First-principles data

With GGA-PBEsol, we obtain for Zr2InZn (space group P4/mmm) a density of states within about 0.2 eV of the Fermi level of 0.848 states/eV per atom, a mean Fermi velocity of 2.928 10⁵ m/s, a shear modulus (Hill average) of 46.06 GPa, a Young's modulus (Hill average) of 120.9 GPa, an elastic constant C11 of 144.2 GPa and an elastic constant C12 of 88.40 GPa.
With SCAN, we obtain for Y3PdIn2Al3 (space group P-62m) a density of states within about 0.2 eV of the Fermi level of 0.288 states/eV per atom.